Calculated properties

Compound; System; Functional; Remark; Result
the reaction MoNI3* → MoI3* + N* on Mo/N-terminated β-Mo2N(001); -; harmonic transition-state theory on optB88-vdW//rev-vdW-DF2; "the same calculation in rev-vdW-DF2 missed its lab check on barriers; the program warned about an electronic state; the barrier may be far too high, as the path may not begin at the reactant's lowest pose; only an estimate, as no saddle converged"; "log10 of the rate constant of the forward reaction in s⁻¹ at 200 °C 1.3; log10 of the rate constant of the forward reaction in s⁻¹ at 300 °C 3.3; log10 of the rate constant of the forward reaction in s⁻¹ at 400 °C 4.7"
surface reaction CH2CCCH_ads → CH2CC_ads + CH_ads over Rh(211); -; harmonic transition-state theory on RPBE//rev-vdW-DF2; -; "log10 of the rate constant of the forward reaction in s⁻¹ at 200 °C 0.8; log10 of the rate constant of the forward reaction in s⁻¹ at 300 °C 2.9; log10 of the rate constant of the forward reaction in s⁻¹ at 400 °C 4.5; common logarithm of the rate constant of the back reaction in s⁻¹ per site, at 300 °C and unit coverages -2.9"
elementary step *HI → *H + *I on Cu(111); -; harmonic transition-state theory on r2SCAN+rVV10//rev-vdW-DF2; "the same calculation in rev-vdW-DF2 missed its lab check on barriers; the path may rise further; only an estimate, as no saddle converged"; "log10 of the rate constant of the forward reaction in s⁻¹ at 200 °C 12.3; log10 of the rate constant of the forward reaction in s⁻¹ at 300 °C 12.3; log10 of the rate constant of the forward reaction in s⁻¹ at 400 °C 12.3; common logarithm of the rate constant of the back reaction in s⁻¹ per site, at 300 °C and unit coverages -3.1; log10 of the reactive sticking coefficient at 300 °C 0.0"
AlHCl2(ads) → AlHCl(ads) + Cl(ads) on the Ru(0001) surface; -; harmonic transition-state theory on optB88-vdW//rev-vdW-DF2; "the same calculation in rev-vdW-DF2 missed its lab check on barriers; the saddle is mainly another motion than the bond's breaking"; "log10 of the rate constant of the forward reaction in s⁻¹ at 200 °C 11.3; log10 of the rate constant of the forward reaction in s⁻¹ at 300 °C 11.5; log10 of the rate constant of the forward reaction in s⁻¹ at 400 °C 11.6; common logarithm of the rate constant of the back reaction in s⁻¹ per site, at 300 °C and unit coverages 9.1; log10 of the reactive sticking coefficient at 300 °C 0.0"
reaction Zr(CH2)* → Zr* + CH2* on Si-terminated ZrSi2(021) (axes c < a < b); -; harmonic transition-state theory on rev-vdW-DF2; this method missed its lab check on barriers; "log10 of the rate constant of the forward reaction in s⁻¹ at 200 °C 4.2; log10 of the rate constant of the forward reaction in s⁻¹ at 300 °C 5.8; log10 of the rate constant of the forward reaction in s⁻¹ at 400 °C 6.9; common logarithm of the rate constant of the back reaction in s⁻¹ per site, at 300 °C and unit coverages 5.4"
reaction Ta(CH3NCH2)(N(CH3)2)* → Ta(N(CH3)2)* + CH3NCH2* on Si-terminated TaSi2(10-12); -; harmonic transition-state theory on rev-vdW-DF2; "this method missed its lab check on barriers; the saddle has no imaginary mode on a rigid slab; the barrier may be too low, as DFT didn't follow the whole path"; "log10 of the rate constant of the forward reaction in s⁻¹ at 200 °C 0.0; log10 of the rate constant of the forward reaction in s⁻¹ at 300 °C 2.2; log10 of the rate constant of the forward reaction in s⁻¹ at 400 °C 3.9; common logarithm of the rate constant of the back reaction in s⁻¹ per site, at 300 °C and unit coverages 2.9"
*SiBrCl3 → *SiCl3 + *Br on t-WSi2(112) (tetragonal phase, Si-terminated); -; harmonic transition-state theory on RPBE//rev-vdW-DF2; the reactant is unbound in this method, so this means little; "log10 of the rate constant of the forward reaction in s⁻¹ at 200 °C 5.8; log10 of the rate constant of the forward reaction in s⁻¹ at 300 °C 7.0; log10 of the rate constant of the forward reaction in s⁻¹ at 400 °C 7.8"
the reaction W(C6H6)2* + O* → W(cyclo[CCHCHCHCHCH])(C6H6)* + OH* on W(110); -; harmonic transition-state theory on optB88-vdW//rev-vdW-DF2; the same calculation in rev-vdW-DF2 missed its lab check on barriers; "log10 k_fwd (s⁻¹ per site, unit coverages) at 200 °C -0.8; log10 k_fwd (s⁻¹ per site, unit coverages) at 300 °C 1.5; log10 k_fwd (s⁻¹ per site, unit coverages) at 400 °C 3.1; common logarithm of the rate constant of the back reaction in s⁻¹ per site, at 300 °C and unit coverages -25.8"
SiHBr* → SiH* + Br* on the Si/Ti-terminated C54-TiSi2(131) surface (lattice parameters a < b < c); -; harmonic transition-state theory on RPBE//rev-vdW-DF2; -; "log10 of the rate constant of the forward reaction in s⁻¹ at 200 °C 12.3; log10 of the rate constant of the forward reaction in s⁻¹ at 300 °C 12.4; log10 of the rate constant of the forward reaction in s⁻¹ at 400 °C 12.4; common logarithm of the rate constant of the back reaction in s⁻¹ per site, at 300 °C and unit coverages 6.4"
transfer of one chlorine atom from SiClN(C(CH3)(NCH3))(CH3)* to the Si-terminated (011) face of RhSi (MnP structure, b < a < c) to leave SiN(C(CH3)(NCH3))(CH3)*; -; harmonic transition-state theory on RPBE//rev-vdW-DF2; the saddle has no imaginary mode on a rigid slab; "log10 of the rate constant of the forward reaction in s⁻¹ at 200 °C 9.9; log10 of the rate constant of the forward reaction in s⁻¹ at 300 °C 10.4; log10 of the rate constant of the forward reaction in s⁻¹ at 400 °C 10.7; common logarithm of the rate constant of the back reaction in s⁻¹ per site, at 300 °C and unit coverages 6.4"
surface reaction HCOOH_ads → HCO_ads + OH_ads over Mo(110); -; harmonic transition-state theory on r2SCAN+rVV10//rev-vdW-DF2; the same calculation in rev-vdW-DF2 missed its lab check on barriers; "log10 of the rate constant of the forward reaction in s⁻¹ at 200 °C 10.7; log10 of the rate constant of the forward reaction in s⁻¹ at 300 °C 11.2; log10 of the rate constant of the forward reaction in s⁻¹ at 400 °C 11.5; common logarithm of the rate constant of the back reaction in s⁻¹ per site, at 300 °C and unit coverages -4.0; log10 of the reactive sticking coefficient at 300 °C 0.0"
the reaction Ta((CH3)3CN)(N(CH3)2)3(NH3)* → Ta((CH3)3CN)(N(CH3)2)3* + NH3* on N-terminated ε-TaN(10-11); -; harmonic transition-state theory on r2SCAN+rVV10//rev-vdW-DF2; the same calculation in rev-vdW-DF2 missed its lab check on barriers; "log10 of the rate constant of the forward reaction in s⁻¹ at 200 °C 10.2; log10 of the rate constant of the forward reaction in s⁻¹ at 300 °C 10.8; log10 of the rate constant of the forward reaction in s⁻¹ at 400 °C 11.2; common logarithm of the rate constant of the back reaction in s⁻¹ per site, at 300 °C and unit coverages -4.8"
chlorine transfer from adsorbed SiCl3I to the Si-terminated HfSi(210) surface (b < c < a setting) to form adsorbed SiCl2I; -; harmonic transition-state theory on RPBE//rev-vdW-DF2; "an adsorbate has partly split; it probably has a faster way to split; no saddle was found on the path"; "log10 of the rate constant of the forward reaction in s⁻¹ at 200 °C 13.0; log10 of the rate constant of the forward reaction in s⁻¹ at 300 °C 13.1; log10 of the rate constant of the forward reaction in s⁻¹ at 400 °C 13.1"
cleavage of fluorine from surface-bound SiF3CH3, with SiF2CH3 and F both staying adsorbed, on CoSi2(111) terminated by silicon; -; harmonic transition-state theory on optB88-vdW//rev-vdW-DF2; the same calculation in rev-vdW-DF2 missed its lab check on barriers; "log10 of the rate constant of the forward reaction in s⁻¹ at 200 °C -0.2; log10 of the rate constant of the forward reaction in s⁻¹ at 300 °C 2.0; log10 of the rate constant of the forward reaction in s⁻¹ at 400 °C 3.5; common logarithm of the rate constant of the back reaction in s⁻¹ per site, at 300 °C and unit coverages 1.8; log10 of the reactive sticking coefficient at 300 °C -10.6"
CH3CH(ads) → CH2CH(ads) + H(ads) on the Ir(211) surface; -; harmonic transition-state theory on r2SCAN+rVV10//rev-vdW-DF2; the same calculation in rev-vdW-DF2 missed its lab check on barriers; "log10 of the rate constant of the forward reaction in s⁻¹ at 200 °C 11.7; log10 of the rate constant of the forward reaction in s⁻¹ at 300 °C 11.8; log10 of the rate constant of the forward reaction in s⁻¹ at 400 °C 11.9; common logarithm of the rate constant of the back reaction in s⁻¹ per site, at 300 °C and unit coverages 5.4"
Rh(CH2CHCH2)* dissociation to Rh* + CH2CHCH2* over Al/Rh-terminated RhAl(110); -; harmonic transition-state theory on r2SCAN+rVV10//rev-vdW-DF2; "the same calculation in rev-vdW-DF2 missed its lab check on barriers; DFT didn't follow the whole path"; "log10 of the rate constant of the forward reaction in s⁻¹ at 200 °C 2.2; log10 of the rate constant of the forward reaction in s⁻¹ at 300 °C 4.1; log10 of the rate constant of the forward reaction in s⁻¹ at 400 °C 5.4; common logarithm of the rate constant of the back reaction in s⁻¹ per site, at 300 °C and unit coverages 7.0"
the reaction CH3N(C)CH2CNCH3* → CH3N(C)CH2CNCH2* + H* on Ni(111); -; harmonic transition-state theory on optB88-vdW//rev-vdW-DF2; the same calculation in rev-vdW-DF2 missed its lab check on barriers; "log10 of the rate constant of the forward reaction in s⁻¹ at 200 °C 1.1; log10 of the rate constant of the forward reaction in s⁻¹ at 300 °C 3.2; log10 of the rate constant of the forward reaction in s⁻¹ at 400 °C 4.6; common logarithm of the rate constant of the back reaction in s⁻¹ per site, at 300 °C and unit coverages 6.7"
cyclo[CH(SiH3)CHCHCHCH]* → cyclo[CH(SiH2)CHCHCHCH]* + H* on Ni-terminated δ-Ni2Si(100) (axes b < a < c); -; harmonic transition-state theory on optB88-vdW//rev-vdW-DF2; "the same calculation in rev-vdW-DF2 missed its lab check on barriers; it probably has a faster way to split"; "log10 of the rate constant of the forward reaction in s⁻¹ at 200 °C 13.0; log10 of the rate constant of the forward reaction in s⁻¹ at 300 °C 13.0; log10 of the rate constant of the forward reaction in s⁻¹ at 400 °C 13.0; common logarithm of the rate constant of the back reaction in s⁻¹ per site, at 300 °C and unit coverages 12.5; log10 of the reactive sticking coefficient at 300 °C 0.0"
Al(N(CH3)2)F2* → AlF2* + N(CH3)2* on the Al-terminated γ-TiAl(110) surface; -; harmonic transition-state theory on RPBE//rev-vdW-DF2; -; "log10 of the rate constant of the forward reaction in s⁻¹ at 200 °C 3.6; log10 of the rate constant of the forward reaction in s⁻¹ at 300 °C 5.4; log10 of the rate constant of the forward reaction in s⁻¹ at 400 °C 6.6; common logarithm of the rate constant of the back reaction in s⁻¹ per site, at 300 °C and unit coverages 9.2; log10 of the reactive sticking coefficient at 300 °C -0.1"
RuCl2* + H* → RuCl* + HCl* on Al-terminated RuAl(100); -; harmonic transition-state theory on optB88-vdW//rev-vdW-DF2; "the same calculation in rev-vdW-DF2 missed its lab check on barriers; only an estimate, as no saddle converged"; "log10 k_fwd (s⁻¹ per site, unit coverages) at 200 °C -3.1; log10 k_fwd (s⁻¹ per site, unit coverages) at 300 °C -0.1; log10 k_fwd (s⁻¹ per site, unit coverages) at 400 °C 2.1; common logarithm of the rate constant of the back reaction in s⁻¹ per site, at 300 °C and unit coverages 10.7"
the reaction B2* → 2 B* on Si-terminated IrSi(011) (axes b < a < c); -; harmonic transition-state theory on optB88-vdW//rev-vdW-DF2; the same calculation in rev-vdW-DF2 missed its lab check on barriers; "log10 of the rate constant of the forward reaction in s⁻¹ at 200 °C -0.3; log10 of the rate constant of the forward reaction in s⁻¹ at 300 °C 2.0; log10 of the rate constant of the forward reaction in s⁻¹ at 400 °C 3.7; common logarithm of the rate constant of the back reaction in s⁻¹ per site, at 300 °C and unit coverages 9.3"
the reaction SiN(CH3)2* + H* → HN(CH3)2* + Si* on Si-terminated tetragonal MoSi2(112); -; harmonic transition-state theory on optB88-vdW//rev-vdW-DF2; "the same calculation in rev-vdW-DF2 missed its lab check on barriers; the saddle is only one stage's, and another may be higher; DFT didn't follow the whole path"; "log10 k_fwd (s⁻¹ per site, unit coverages) at 200 °C 0.9; log10 k_fwd (s⁻¹ per site, unit coverages) at 300 °C 3.1; log10 k_fwd (s⁻¹ per site, unit coverages) at 400 °C 4.6; common logarithm of the rate constant of the back reaction in s⁻¹ per site, at 300 °C and unit coverages 3.7"
the reaction CH3NCH* → CH3N* + CH* on Si-terminated Mo3Si(110); -; harmonic transition-state theory on rev-vdW-DF2; this method missed its lab check on barriers; "log10 of the rate constant of the forward reaction in s⁻¹ at 200 °C 4.1; log10 of the rate constant of the forward reaction in s⁻¹ at 300 °C 5.8; log10 of the rate constant of the forward reaction in s⁻¹ at 400 °C 6.9; common logarithm of the rate constant of the back reaction in s⁻¹ per site, at 300 °C and unit coverages 3.0"
reaction CHC* → CH* + C* on Co/Si-terminated CoSi(100) precovered with 12.8 Si per nm²; 1.17 nm² cell; harmonic transition-state theory on optB88-vdW//rev-vdW-DF2; "the same calculation in rev-vdW-DF2 missed its lab check on clean surfaces' barriers; the barrier may be too high, as the path starts above the reactants' lowest state"; "log10 of the rate constant of the forward reaction in s⁻¹ at 200 °C 0.1; log10 of the rate constant of the forward reaction in s⁻¹ at 300 °C 2.5; log10 of the rate constant of the forward reaction in s⁻¹ at 400 °C 4.1"
cleavage of fluorine from surface-bound SiClF2, with SiClF and F both staying adsorbed, on NiSi2(111) terminated by silicon; -; harmonic transition-state theory on RPBE//rev-vdW-DF2; -; "log10 of the rate constant of the forward reaction in s⁻¹ at 200 °C 0.1; log10 of the rate constant of the forward reaction in s⁻¹ at 300 °C 2.3; log10 of the rate constant of the forward reaction in s⁻¹ at 400 °C 3.8; common logarithm of the rate constant of the back reaction in s⁻¹ per site, at 300 °C and unit coverages 4.2"
elementary step *PO → *O + *P on the Al-terminated (001) surface of θ-phase CuAl2; -; harmonic transition-state theory on optB88-vdW//rev-vdW-DF2; "the same calculation in rev-vdW-DF2 missed its lab check on barriers; the surface itself rearranges"; "log10 of the rate constant of the forward reaction in s⁻¹ at 200 °C 9.1; log10 of the rate constant of the forward reaction in s⁻¹ at 300 °C 9.8; log10 of the rate constant of the forward reaction in s⁻¹ at 400 °C 10.3; common logarithm of the rate constant of the back reaction in s⁻¹ per site, at 300 °C and unit coverages -5.8"
reaction AlH2(acac)* → AlH(acac)* + H* on Al/Ir-terminated IrAl(110); acac: acetylacetonate; harmonic transition-state theory on optB88-vdW//rev-vdW-DF2; "the same calculation in rev-vdW-DF2 missed its lab check on barriers; a bond is so stretched that an adsorbate may be little more than its pieces"; "log10 of the rate constant of the forward reaction in s⁻¹ at 200 °C 11.5; log10 of the rate constant of the forward reaction in s⁻¹ at 300 °C 11.8; log10 of the rate constant of the forward reaction in s⁻¹ at 400 °C 12.0; common logarithm of the rate constant of the back reaction in s⁻¹ per site, at 300 °C and unit coverages 9.7"
the reaction H2* → 2 H* on Si-terminated PtSi(011) (axes b < a < c); -; harmonic transition-state theory on RPBE//rev-vdW-DF2; -; "log10 of the rate constant of the forward reaction in s⁻¹ at 200 °C 5.4; log10 of the rate constant of the forward reaction in s⁻¹ at 300 °C 6.1; log10 of the rate constant of the forward reaction in s⁻¹ at 400 °C 6.6; common logarithm of the rate constant of the back reaction in s⁻¹ per site, at 300 °C and unit coverages -0.9; log10 of the reactive sticking coefficient at 300 °C -6.2"
the reaction CH2C* + O* → CHC* + OH* on Co(0001); -; harmonic transition-state theory on r2SCAN+rVV10//rev-vdW-DF2; the same calculation in rev-vdW-DF2 missed its lab check on barriers; "log10 k_fwd (s⁻¹ per site, unit coverages) at 200 °C 2.0; log10 k_fwd (s⁻¹ per site, unit coverages) at 300 °C 3.9; log10 k_fwd (s⁻¹ per site, unit coverages) at 400 °C 5.3; common logarithm of the rate constant of the back reaction in s⁻¹ per site, at 300 °C and unit coverages 1.0"